HSE06 on r²SCAN geometries predicts that an O atom (bonded to 3 In and 1 Ga; to 2 In and 1 Ga without the defect; 2.85 Å from the defect) at an O vacancy holding two H (charge 0; as two H on metals; the missing O was bonded to 1 In, 1 Ga and 2 Zn; nearest metals Ga at 1.9 Å, Zn at 2.1 Å, Zn at 3.1 Å, In at 3.3 Å and In at 3.4 Å) in amorphous InGaZnO4 cooled from the melt at 270 K/ps (remark: such values missed their lab check; a learned potential made the glass; includes a lasting rearrangement of the glass; the sign means little, as η is near 1) has a C_Q (e²qQ/h) of ¹⁷O of 3.40 MHz.